formula  system  method  remark  result
CH₃N(CH₃)CH₂C(CH₂)O(a) → CH₃N(CH₂)CH₂C(CH₂)O(a) + H(a) on the Cu(111) facet  -  rev-vdW-DF2  not checked against measurements  reaction energy (each species adsorbed separately) 0.73 eV
N₂H₄ + O → NH₂NH + OH reaction with all species adsorbed on Ru(101̄5)  -  optB88-vdW//rev-vdW-DF2  not checked against measurements  reaction energy (each species adsorbed separately) -0.14 eV
bare Mo(110)  reaction TiCl4 → TiCl3* + Cl* (dissociative adsorption), 1.12 nm² cell  RPBE//r2SCAN+rVV10  not checked against measurements; the path is probably at a poor site  reaction energy (from the separated reactants to the product) -1.55 eV
amorphous SiO₂ with 4.1 OH/nm²  reaction [C4H10O2Si]H* + Ru(EtCp)2 → [C4H10O2Si]Ru(EtCp)* + EtCpH (Ru(EtCp)2 = bis(ethylcyclopentadienyl)ruthenium) at a full inhibitor layer of butyltrihydroxysilane (bound by Si(nBu)(OH)3 + H* → SiC4H11O2* + H2O; 2.8 per nm²), less one molecule per cell,, 1.45 nm² supercell  HSE06-D3(BJ)//r2SCAN+rVV10  not checked against measurements; one patch of a glass that a learned potential made; the separated products may be too high; the slab has a lower form  reaction energy (from the separated reactants to the separated products) 1.84 eV
the reaction Al(Me-amd)* → Al* + Me-amd* on Al-terminated θ-CuAl2(001) precovered with 8.2 N per nm²  1.46 nm² cell, Me-amd: N,N'-dimethylacetamidinate  optB88-vdW//rev-vdW-DF2  this method puts whole depositions too far uphill; the surface itself rearranges; the layer rearranges into a higher form than its reference, and a lower one may exist; an adsorbed atom has sunk below the surface; the search may have missed a lower arrangement of the layer; may include a further rebuilding of the surface  reaction energy (each species adsorbed separately) -0.41 eV
Si(111) terminated with one F per outermost Si atom  etch step (*Si)3SiF + H(g) → (*Si)2SiHF + *Si• (H• breaking the Si-Si back bond), 1.15 nm² surface cell  HSE06-D3(BJ)//r2SCAN+rVV10  not checked against measurements; its electronic state is in doubt  reaction energy (from the separated reactants to the product) -0.83 eV
CH₃N(C)CH₂CH(CH₃)O + O → CH₃N(C)CH₂CH(CH₂)O + OH reaction with all species adsorbed on Ni(111)  -  rev-vdW-DF2  not checked against measurements  reaction energy (each species adsorbed separately) 0.81 eV
CH₂CHCH₂ + O → CH₂CHCH + OH reaction with all species adsorbed on Rh(211)  -  optB88-vdW//rev-vdW-DF2  not checked against measurements  reaction energy (each species adsorbed separately) 0.23 eV
the reaction Mo(OH)Cl4* → MoOCl4* + H* on Si-terminated Mo3Si(110)  -  RPBE//rev-vdW-DF2  this method puts whole depositions too far uphill  reaction energy (each species adsorbed separately) 0.25 eV
amorphous Si₃N₄ with surface densities of 4.3 NH₂ and 4.3 NH per nm²  reaction N-H* + MoO2Cl2 → N-MoO2Cl* + HCl at a full inhibitor layer of butylamine (bound by BuNH2 → C4H11N*; 1.7 per nm²), 1.16 nm² supercell  HSE06-D3(BJ)//r2SCAN+rVV10  not checked against measurements; its edge-sharing tetrahedra may be unusually reactive; one patch of a glass that a learned potential made; the separated products may be too high; the slab has a lower form  reaction energy (from the separated reactants to the separated products) -0.41 eV
bare tetragonal W2N(001), of the β-Mo2N type  reaction SiMe3(NMe2) → C5H14NSi* + H* (by C-H scission, on the surface's metal atoms; SiMe3(NMe2) = (dimethylamino)trimethylsilane), 1.46 nm² cell  optB88-vdW//r2SCAN+rVV10  not checked against measurements; its electronic state is in doubt; the slab has a lower form  reaction energy (from the separated reactants to the adsorbed products, with the surface annealed) -2.45 eV
*CH₃CHCH₂ → *CH₂CHCH₂ + *H on the Al/Ni-terminated NiAl(110) facet  -  rev-vdW-DF2  not checked against measurements  reaction energy (each species adsorbed separately) 0.17 eV
reaction tmm* → CH2C(CH)CH2* + H* on Si-terminated tetragonal WSi2(112)  tmm: trimethylenemethane  optB88-vdW//rev-vdW-DF2  not checked against measurements  reaction energy (each species adsorbed separately) 0.18 eV
Mo(NH)Br₃(ad) → Mo(HBr)NBr₂(ad) step on the Mo/N termination of β-Mo₂N(001)  -  r2SCAN+rVV10//rev-vdW-DF2  this method puts whole depositions too far uphill; the program warned about an electronic state; a bond is so stretched that an adsorbate may be little more than its pieces  reaction energy (each species adsorbed separately) 2.15 eV
elementary step RhCl(CO)₂* → RhCl(CO)* + CO* on Si-terminated RhSi(011) in the MnP structure (b < a < c setting)  -  r2SCAN+rVV10//rev-vdW-DF2  this method puts whole depositions too far uphill  reaction energy (each species adsorbed separately) 0.22 eV
amorphous HfO₂ with 6.7 OH/nm²  reaction O-H* + Hf(NMe2)4 → O-Hf(NMe2)3* + HNMe2 (Hf(NMe2)4 = tetrakis(dimethylamido)hafnium) at a full inhibitor layer of benzenethiol (bound by PhSH + OH* → C6H5S* + H2O; 4.2 per nm²), 1.19 nm² supercell  optB88-vdW//r2SCAN+rVV10  not checked against measurements; a surface atom is drawn up, over an unknown barrier; one patch of a glass that a learned potential made; other bonds change too  reaction energy (from the separated reactants to the separated products) 0.57 eV
dissociation of surface-bound cyclo[CH(SiCl₂)CHCHCHCH] into cyclo[CH(SiCl)CHCHCHCH]* and Cl* on TaSi₂(101̄2) terminated by Si  -  r2SCAN+rVV10//rev-vdW-DF2  not checked against measurements  reaction energy (each species adsorbed separately) -0.22 eV
Ti(NH₂)Br₂* → TiBr₂* + NH₂* on N/Ti-terminated TiN(100)  -  RPBE//rev-vdW-DF2  this method puts whole depositions too far uphill  reaction energy (each species adsorbed separately) 1.05 eV
the reaction WH2(Cp)* → WH2* + (Cp)* on W(110)  -  RPBE//rev-vdW-DF2  this method puts whole depositions too far uphill  reaction energy (each species adsorbed separately) 0.56 eV
dissociation of adsorbed SiH₂Br into adsorbed SiHBr and adsorbed H on the Si-terminated (021) surface of C49-TiSi₂ (indexed with a < c < b)  -  RPBE//rev-vdW-DF2  not checked against measurements  reaction energy (each species adsorbed separately) -0.21 eV
amorphous SiO_x network with stoichiometry x = 1.5 (represented by Si₄₄O₆₆)  reaction Si-Si + HF → Si-F + H-Si of one molecule with one Si-Si bond, for a typical Si–Si bond of 2.33 Å, with 1 O and 3 Si neighbors on the attacked atom and 3 O and 1 Si on the leaving atom, whose other bonds make angles of 105°, 110° and 115° with this bond  PBE0-D3(BJ) on r2SCAN+rVV10 geometries  the same calculation in r2SCAN+rVV10 missed its lab check on reaction energies; the glass is a bond-switching model  reaction energy (from the free gas and the empty glass, negative if favourable) -0.55 eV
amorphous Al2O3 with 7.2 OH per nm²  reaction O-H* + Mo(NtBu)2(NMe2)2 → O-Mo(NtBu)2(NMe2)* + HNMe2 (Mo(NtBu)2(NMe2)2 = bis(tert-butylimido)bis(dimethylamido)molybdenum) at a full inhibitor layer of ethanol (bound by EtOH + OH* → C2H5O* + H2O; 5.4 per nm²), 1.11 nm² cell  HSE06-D3(BJ)//r2SCAN+rVV10  not checked against measurements; a surface atom is drawn up, over an unknown barrier; one patch of a glass that a learned potential made; the separated products may be too high; the slab has a lower form  reaction energy (from the separated reactants to the separated products) 1.27 eV
SiClOC(CH₃)(CHC(CH₃)(O))(ads) → SiOC(CH₃)(CHC(CH₃)(O))(ads) + Cl(ads) on CoSi₂(111) (Si-terminated)  -  r2SCAN+rVV10//rev-vdW-DF2  not checked against measurements  reaction energy (each species adsorbed separately) 0.42 eV
AlH(CH₃)₂(ads) + TiI₄(ads) → AlH(CH₃)₂I(ads) + TiI₃(ads) on Al-terminated γ-TiAl(110)  -  rev-vdW-DF2  this method puts whole depositions too far uphill; an adsorbed state has a lower form, perhaps behind a barrier; an adsorbate has partly split  reaction energy (each species adsorbed separately) -1.43 eV
the reaction Hf(NH)I2* → HfNI2* + H* on Hf/N-terminated HfN(100)  -  rev-vdW-DF2  this method puts whole depositions too far uphill; the program warned about an electronic state  reaction energy (each species adsorbed separately) 0.03 eV
the reaction CH3F* → CH3* + F* on Si-terminated PtSi(011) (axes b < a < c)  -  optB88-vdW//rev-vdW-DF2  not checked against measurements  reaction energy (each species adsorbed separately) -3.25 eV